First-principles data

Task: estimate the HSE06 result for BaLi2AsP (I4mm) (remark: doubtful: it includes the strain energy of another functional's geometry).
Answer: formation energy -0.96 eV per atom

Task: estimate the SCAN result for Zr4HfC4O (I4/mmm) (remark: doubtful: it includes the strain energy of another functional's geometry).
Answer: formation energy -1.41 eV per atom

Q: What does PBEsol give for Cu2USr2S5 (C2/m) (+3% uniaxial strain along [001], other dimensions held)?
A: The calculated band gap is 0.00 eV.

Q: What does vdW-DF-cx give for In3B2P5 (R-3m) (remark: doubtful: it includes the strain energy of another functional's geometry)?
A: The formation energy is 0.33 eV per atom.

Task: estimate the PBEsol result for cubic rubidium lead trichloride.
Answer: formation energy -1.49 eV per atom

Task: estimate the LDA result for AuRh2Ge (Fm-3m).
Answer: density of states within about 0.2 eV of the Fermi level 0.637 states/eV per atom and mean Fermi velocity 3.767 10⁵ m/s

Q: What does TM give for D022 niobium trialuminide?
A: The density of states within about 0.2 eV of the Fermi level is 0.155 states/eV per atom and the mean Fermi velocity is 2.927 10⁵ m/s.

Task: estimate the PBEsol result for ordered Cd0.4Zn0.6Se (I-4m2) (+3.6% biaxial strain in the (001) plane).
Answer: hole mass (harmonic mean over directions) 0.178 m_e, energy relative to the unstrained cell 11.28 meV/atom and mean in-plane stress, positive in tension 1.989 GPa

Q: What does HSE06 give for Sn2AgAuPd (P3m1)?
A: The bulk modulus is 89 GPa.

Task: estimate the PBEsol+D3(BJ) result for CsNaBr2 (P4/nmm).
Answer: lowest optical phonon at the zone centre (negative if imaginary) 19.52 cm⁻¹

Q: What does PBEsol give for FeBi2TiO6 (R-3) (-1.5% biaxial strain in the (0001) plane)?
A: The density of states within about 0.2 eV of the Fermi level is 0.435 states/eV per atom, the spin polarisation near the Fermi level is -99.21 %, the largest spin moment on one atom is 3.572 μB, the energy relative to the unstrained cell is 5.033 meV/atom and the mean in-plane stress, positive in tension is -4.059 GPa.

Task: estimate the PET-OMat-S (machine-learned potential) result for Co13Pd2 (P-1).
Answer: lowest optical phonon at the zone centre (negative if imaginary) 109.7 cm⁻¹

Q: What does PBEsol give for ordered In0.375Al0.625P0.125As0.875 (R3m)?
A: The formation energy is -0.33 eV per atom.

Task: estimate the r²SCAN result for Be3CdS3Se (Pmm2).
Answer: elastic Debye temperature 436.9 K

Task: estimate the r²SCAN result for Ti4Sn3SrO12 (Amm2) (at 16 GPa) (remark: doubtful).
Answer: electron effective mass 0.90 electron masses

Task: estimate the HSE06 result for CdGeO3 (cadmium metagermanate) (R3c) (on the lattice of ZnGeO3).
Answer: calculated smallest direct gap 3.867 eV and median energy of the optical transitions 12.42 eV

Task: estimate the PBEsol result for Sr6SnO8 (Fm-3m).
Answer: formation energy -2.66 eV per atom

Q: What does r²SCAN give for TaLaSrBaO6 (Cm) (-1.5% uniaxial strain along [001])?
A: The calculated band gap is 4.21 eV.

Task: estimate the PBEsol result for CrN (chromium(III) nitride) (P6_3mc).
Answer: density of states within about 0.4 eV of the Fermi level 0.632 states/eV per atom and energy relative to the P63/mmc structure 12.56 meV/atom

Q: What does rev-vdW-DF2 give for PtSn2ZrS8 (P3m1) (+1% uniaxial strain along [1-100])?
A: The hole mass (harmonic mean over directions) is 1.636 m_e, the energy relative to the unstrained cell is 0.809 meV/atom and the uniaxial stress, positive in tension is 1.253 GPa.

Q: What does PBEsol give for CdBa2F6 (I4/mmm) (on the lattice of Ba2MgF6)?
A: The shear modulus (Hill average) is 28.20 GPa, the Young's modulus (Hill average) is 77.21 GPa, the elastic constant C11 is 248.3 GPa, the elastic constant C12 is 66.11 GPa and the elastic constant C13 is 70.74 GPa.

Task: estimate the PET-MAD-S 1.6+D3(BJ) (machine-learned potential) result for Al2GaSc3N6 (Cm) (+1.6% uniaxial strain along [001], other dimensions held).
Answer: energy relative to the unstrained cell 3.005 meV/atom and uniaxial stress, positive in tension 5.008 GPa

Task: estimate the rMS-RPBEl result for Cr3NiSi4 (R3) (remark: doubtful: it includes the strain energy of another functional's geometry).
Answer: formation energy -0.24 eV per atom

Task: estimate the PBEsol result for CsHP2MoO9 (P2_1/c).
Answer: shear modulus (Hill average) 10.45 GPa, Young's modulus (Hill average) 26.40 GPa, Poisson's ratio (Hill average) 0.263, longitudinal speed of sound in a polycrystal 3.145 km/s and transverse speed of sound in a polycrystal 1.783 km/s